## cubic RbBr(110)/cubic InP(110) heterostructure
r2SCAN+rVV10 with HSE06 band edges results
valence offset (film less substrate): -2.26 eV
conduction offset (film less substrate): 1.72 eV

## tetragonal LiOH(001)/hexagonal ZnO(10-10) heterostructure
r2SCAN+rVV10 with HSE06 band edges results
valence offset (film less substrate): -1.31 eV
conduction offset (film less substrate): 2.35 eV

## R-3m RbHoO2(0001) on P42/mnm SnO2(101)
r2SCAN+rVV10 with HSE06 band edges results
remark: 4f levels left out
valence offset (film less substrate): 2.36 eV
conduction offset (film less substrate): 4.57 eV

## cubic SrCl<sub>2</sub>(110)/cubic GaAs(110) heterostructure
r2SCAN+rVV10 with HSE06 band edges results
valence offset (film less substrate): -3.43 eV
conduction offset (film less substrate): 1.91 eV

## P3121 BaZnO2(0001) on P-3m1 BaMg2P2(0001)
r2SCAN+rVV10 with HSE06 band edges results
valence offset (film less substrate): -1.78 eV
conduction offset (film less substrate): 0.447 eV

## L-Mg<sub>2</sub>NF(101)/hexagonal LiO(0001) heterostructure
r2SCAN+rVV10 with HSE06 band edges results
valence offset (film less substrate): 0.312 eV
conduction offset (film less substrate): -0.377 eV

## Fm-3m Xe(100) on Ibam Ba2ZnAs2(010)
r2SCAN+rVV10 with HSE06 band edges results
valence offset (film less substrate): -5.32 eV
conduction offset (film less substrate): 0.533 eV

## α-CdP<sub>2</sub>(100)/orthorhombic Na<sub>2</sub>S<sub>5</sub>(001) heterostructure
r2SCAN+rVV10 with HSE06 band edges results
valence offset (film less substrate): 0.756 eV
conduction offset (film less substrate): 0.0928 eV

## orthorhombic Sr<sub>2</sub>Si(100)/trirutile MgTa<sub>2</sub>O<sub>6</sub>(101) heterostructure
r2SCAN+rVV10 with HSE06 band edges results
valence offset (film less substrate): 4.00 eV
conduction offset (film less substrate): 0.347 eV

## orthorhombic Bi<sub>2</sub>GeO<sub>5</sub>(110)/tetragonal ZnGeAs<sub>2</sub>(110) heterostructure
r2SCAN+rVV10 with HSE06 band edges results
valence offset (film less substrate): -3.01 eV
conduction offset (film less substrate): -0.501 eV

## trigonal La<sub>2</sub>O<sub>2</sub>Se(01-11)/hexagonal LaSeF(10-10) heterostructure
r2SCAN+rVV10 with HSE06 band edges results
valence offset (film less substrate): 0.168 eV
conduction offset (film less substrate): 0.982 eV

## hexagonal GaN(11-20)/rhombohedral Ga<sub>2</sub>O<sub>3</sub>(01-12) heterostructure
r2SCAN+rVV10 with HSE06 band edges results
valence offset (film less substrate): 1.57 eV
conduction offset (film less substrate): 0.135 eV
experiment: the interface of GaN with Ga2O3: valence band offset = 0.9 eV (GaN's edge is the higher, anodic oxidation, P-F plot), conduction band offset = 0.1 eV (Ga2O3's edge is the higher, polycrystalline Ga2O3, by oxidation, XPS Kraut method)

## I4/mmm BaO2(001) on P63mc PbI2(0001)
r2SCAN+rVV10 with HSE06 band edges results
valence offset (film less substrate): 0.754 eV
conduction offset (film less substrate): 2.41 eV

## pyrite-type RuSe<sub>2</sub>(100)/rock-salt NiO(100) heterostructure
r2SCAN+rVV10 with HSE06 band edges results
valence offset (film less substrate): 0.179 eV
conduction offset (film less substrate): -3.22 eV

## Fm-3m Mg2Si(110) on F-43m HoAuSn(110)
r2SCAN+rVV10 with HSE06 band edges results
remark: 4f levels left out
valence offset (film less substrate): -0.872 eV
conduction offset (film less substrate): -0.375 eV

## cubic InAs(100)/tetragonal Bi<sub>2</sub>OS<sub>2</sub>(001) heterostructure
r2SCAN+rVV10 with HSE06 band edges results
valence offset (film less substrate): 0.947 eV
conduction offset (film less substrate): 0.298 eV

## β-K<sub>2</sub>SO<sub>4</sub>(100)/hexagonal WSe<sub>2</sub>(0001) heterostructure
r2SCAN+rVV10 with HSE06 band edges results
valence offset (film less substrate): -1.32 eV
conduction offset (film less substrate): 4.84 eV

## cubic IrP<sub>3</sub>(100)/cubic Ge(100) heterostructure
r2SCAN+rVV10 with HSE06 band edges results
valence offset (film less substrate): 0.639 eV
conduction offset (film less substrate): 0.664 eV

## cubic CuBr(100)/orthorhombic Sr<sub>3</sub>Sn<sub>2</sub>O<sub>7</sub>(100) heterostructure
r2SCAN+rVV10 with HSE06 band edges results
valence offset (film less substrate): 2.05 eV
conduction offset (film less substrate): 0.107 eV

## tetragonal Ga<sub>2</sub>Te<sub>5</sub>(121)/tetragonal CuInSe<sub>2</sub>(110) heterostructure, fit 2
r2SCAN+rVV10 with HSE06 band edges results
valence offset (film less substrate): -0.271 eV
conduction offset (film less substrate): 0.483 eV

## P63mc CdSe(11-20) on P21 HfZrO4(001) [ferroelectric hafnia (100)]
r2SCAN+rVV10 with HSE06 band edges results
valence offset (film less substrate): 2.24 eV
conduction offset (film less substrate): -2.02 eV

## hexagonal BeO(0001)A/hexagonal ZnO(10-10) heterostructure
r2SCAN+rVV10 with HSE06 band edges results
valence offset (film less substrate): -0.983 eV
conduction offset (film less substrate): 6.09 eV

## cubic CaF<sub>2</sub>(111)/tetragonal Sr<sub>4</sub>P<sub>2</sub>O(110) heterostructure
r2SCAN+rVV10 with HSE06 band edges results
valence offset (film less substrate): -7.22 eV
conduction offset (film less substrate): 0.368 eV

## monoclinic MgGeO<sub>3</sub>(110)/orthorhombic Bi<sub>2</sub>TeO<sub>6</sub>(111) heterostructure
r2SCAN+rVV10 with HSE06 band edges results
valence offset (film less substrate): -0.571 eV
conduction offset (film less substrate): 1.05 eV

## monoclinic Gd<sub>3</sub>BiO<sub>3</sub>(100)/cubic NaCl(100) heterostructure
r2SCAN+rVV10 with HSE06 band edges results
remark: 4f levels left out
valence offset (film less substrate): 6.07 eV
conduction offset (film less substrate): 0.00678 eV

## monoclinic ZrO<sub>2</sub>(110)/thortveitite-type In<sub>2</sub>Si<sub>2</sub>O<sub>7</sub>(110) heterostructure
r2SCAN+rVV10 with HSE06 band edges results
valence offset (film less substrate): 0.628 eV
conduction offset (film less substrate): 1.05 eV

## cubic BN(110)/tetragonal KrF<sub>2</sub>(101) heterostructure
r2SCAN+rVV10 with HSE06 band edges results
valence offset (film less substrate): 2.00 eV
conduction offset (film less substrate): 3.15 eV

## P63/m Si3N4(10-10) on P-3m1 SrMg2Sb2(10-11)
r2SCAN+rVV10 with HSE06 band edges results
valence offset (film less substrate): -2.28 eV
conduction offset (film less substrate): 2.21 eV

## cubic Sc<sub>2</sub>O<sub>3</sub>(110)/cubic ZrO<sub>2</sub>(110) heterostructure
r2SCAN+rVV10 with HSE06 band edges results
valence offset (film less substrate): -0.332 eV
conduction offset (film less substrate): 0.358 eV

## hexagonal AlN(10-10)/cubic CaTe(100) heterostructure
r2SCAN+rVV10 with HSE06 band edges results
valence offset (film less substrate): -1.66 eV
conduction offset (film less substrate): 1.96 eV

## orthorhombic Sc<sub>2</sub>Te<sub>3</sub>(001)/cubic BeSe(110) heterostructure
r2SCAN+rVV10 with HSE06 band edges results
valence offset (film less substrate): 1.71 eV
conduction offset (film less substrate): -1.30 eV

## rhombohedral TlErS<sub>2</sub>(0001)/cubic Si(110) heterostructure
r2SCAN+rVV10 with HSE06 band edges results
remark: 4f levels left out
valence offset (film less substrate): 0.560 eV
conduction offset (film less substrate): 1.26 eV